First-principles data

[PET-MAD-S 1.6 (machine-learned potential)] In₂Al₃As₅ in Cm: formation enthalpy = -0.51 eV per atom
[r²SCAN] Nb₅Pt₄Cu in P4/mmm: formation enthalpy = -0.53 eV per atom
[TM] RhCu₂Al₃ in P4/mmm (remark: doubtful: it includes the strain energy of another functional's geometry): formation enthalpy = -0.48 eV per atom
[GGA-PBEsol] LaY₅Sb₆ in C2/m: formation enthalpy = -1.21 eV per atom